Computed values

Mo3GaC (Pm-3m) was studied in r2SCAN meta-GGA, where its magnetic moment equals 0.00 μB per atom. Within r2SCAN meta-GGA, Al₅Ir₂Ce (Immm) is found to have a formation energy of -0.84 eV per atom.